First-principles data

DFT (r2SCAN) run on TlInSeBr6 (I-4) (remark: doubtful: the cell and its end members may not have kept one structure) finished: ΔH_mix relative to Tl2SeBr6 (I4/m) and In2SeBr6 (I4/m) = 0.031 meV atom⁻¹